Calculated properties

one-shot HSE06 on r²SCAN+rVV10 orbitals and geometries predicts that a freestanding (001)-oriented antipolar Pbca Hf0.5Zr0.5O2 thin film with a thickness of 6 cation layers (2 O replaced (2 F for each) per 53 Å² surface cell per side, layer-by-layer Hf/Zr ordering, indices of the 10.0 × 5.2 × 5.1 Å bulk cell) (remark: not checked against measurements) has a γ_surf (mean of both faces, relative to the crystal and free HF and H2O at 0 K) of -0.08 J/m2, an energy measured from bulk monoclinic (P21/c) and reservoirs of free HF and H2O at 0 K of 34.1 meV per cation and a relative energy of the parent bulk polymorph, referenced to bulk monoclinic P21/c of 55.1 meV per cation. PBEsol on r²SCAN+rVV10 geometries predicts that a freestanding (201)-oriented antipolar Pbca ZrO2 thin film with a thickness of 8 cation layers (indexed in a 10.1 × 5.3 × 5.1 Å basis, double-sided H2O adsorption, 6 per side per 75 Å² cell) (remark: the same calculation in r2SCAN+rVV10 missed its lab check) has a γ_surf (mean of both faces, relative to the crystal and free H2O at 0 K) of -0.20 J/m2 and an E_ads per H2O on the clean slab (negative if exothermic) of -1.288 eV. PBEsol on r²SCAN+rVV10 geometries predicts that a vacuum-separated HfO2 (111) slab containing 5 cation planes and constructed from the nonpolar orthorhombic structure (space group Pbcn) (Miller indices referred to a 4.9 × 5.7 × 5.2 Å cell, under +3% biaxial strain, clean surfaces) (remark: not checked against measurements; it may have no barrier to the lower form; only metastable) has a γ_surf (mean of both faces, relative to the equally strained crystal) of 1.35 J/m2, an energy relative to the unstrained bulk monoclinic (P21/c) phase of 625.0 meV per cation and a magnitude of the vacuum potential step across the slab of 0.00 eV.